orthorhombic PbNb2O6 [#60] by DFT-r2SCAN -> modulus of elasticity in shear 46 GPa, elastic modulus 120 GPa [observed: PbNb2O6 (phase not stated): Young's modulus = 29 GPa (ceramic, poled)]
germanane (GeH) [#164] by r2SCAN+rVV10 -> modulus of elasticity in shear 19 GPa, elastic modulus 45 GPa
tetragonal TmScRh2Te2 [#115] by r2SCAN+rVV10 -> modulus of elasticity in shear 53 GPa, elastic modulus 139 GPa
orthorhombic ZrPtBe [#62] by DFT-r2SCAN -> modulus of elasticity in shear 72 GPa, elastic modulus 189 GPa
tetragonal YW4C4 [#87] by DFT-r2SCAN -> modulus of elasticity in shear 96 GPa, elastic modulus 254 GPa
rhombohedral Sc8C3S5 [#166] by DFT-r2SCAN -> modulus of elasticity in shear 93 GPa, elastic modulus 222 GPa
orthorhombic GdAsO [#44] by DFT-r2SCAN -> modulus of elasticity in shear 39 GPa, elastic modulus 102 GPa
Ra3Ac(BO3)3 [R-3] by DFT-r2SCAN -> modulus of elasticity in shear 28 GPa, elastic modulus 72 GPa
orthorhombic Hf2TiN [#71] by DFT-r2SCAN -> modulus of elasticity in shear 90 GPa, elastic modulus 229 GPa
orthorhombic CaHfO3 [#62] by DFT-r2SCAN -> modulus of elasticity in shear 101 GPa, elastic modulus 253 GPa
trigonal Re2BeB3 [#156] by DFT-r2SCAN -> modulus of elasticity in shear 212 GPa, elastic modulus 511 GPa
triclinic (NH4)2K10LiZn6RhF28 [#1] by r2SCAN+rVV10 -> modulus of elasticity in shear 25 GPa, elastic modulus 66 GPa
monoclinic Os8Al4Ge3Si6 [#15] by DFT-r2SCAN -> modulus of elasticity in shear 117 GPa, elastic modulus 298 GPa
monoclinic Mo4Te5Se3 [#8] by r2SCAN+rVV10 -> modulus of elasticity in shear 27 GPa, elastic modulus 66 GPa
monoclinic Ba2Hf3O8 [#12] by DFT-r2SCAN -> modulus of elasticity in shear 42 GPa, elastic modulus 113 GPa
cubic Yb2OsH6 [#225] by DFT-r2SCAN -> modulus of elasticity in shear 45 GPa, elastic modulus 111 GPa
cubic MgHfNi4 [#216] by DFT-r2SCAN -> modulus of elasticity in shear 79 GPa, elastic modulus 206 GPa
orthorhombic Zr2ZnIn3 [#65] by DFT-r2SCAN -> modulus of elasticity in shear 56 GPa, elastic modulus 141 GPa
AlCrF6 [R-3] by r2SCAN+U -> modulus of elasticity in shear 56 GPa, elastic modulus 117 GPa
orthorhombic V3B4 [#71] by DFT-r2SCAN -> modulus of elasticity in shear 249 GPa, elastic modulus 583 GPa
hexagonal Ba2FeScO6 [#186] by r2SCAN+U -> modulus of elasticity in shear 65 GPa, elastic modulus 163 GPa
NiPd3O8 [C2/m] by DFT-r2SCAN -> modulus of elasticity in shear 100 GPa, elastic modulus 260 GPa
MgMoOs2 [Fm-3m] by r2SCAN+rVV10 -> modulus of elasticity in shear 135 GPa, elastic modulus 347 GPa
monoclinic CrMoSe4 [#6] by r2SCAN+rVV10 -> modulus of elasticity in shear 28 GPa, elastic modulus 68 GPa
rhombohedral LiIn4P3TeS [#160] by r2SCAN+rVV10 -> modulus of elasticity in shear 18 GPa, elastic modulus 46 GPa
monoclinic Li2CaNb4O8 [#10] by DFT-r2SCAN -> modulus of elasticity in shear 107 GPa, elastic modulus 265 GPa
monoclinic Lu3GeS2 [#15] by DFT-r2SCAN -> modulus of elasticity in shear 64 GPa, elastic modulus 155 GPa
CaLaCrO4F3 [Cc] by DFT-r2SCAN -> modulus of elasticity in shear 20 GPa, elastic modulus 55 GPa
cubic Ni2BeAl [#225] by DFT-r2SCAN -> modulus of elasticity in shear 57 GPa, elastic modulus 155 GPa
monoclinic PbMoO4 [#14] by DFT-r2SCAN -> modulus of elasticity in shear 24 GPa, elastic modulus 60 GPa [observed: PbMoO4 (I41/a): shear modulus = 24.45 GPa (298 K, Hill average from single-crystal elastic constants, ultrasonic pulse), Young's modulus = 66 GPa]
orthorhombic BaB4O7 [#31] by DFT-r2SCAN -> modulus of elasticity in shear 129 GPa, elastic modulus 308 GPa
orthorhombic Cs3MoO4 [#62] by r2SCAN+U -> modulus of elasticity in shear 5 GPa, elastic modulus 15 GPa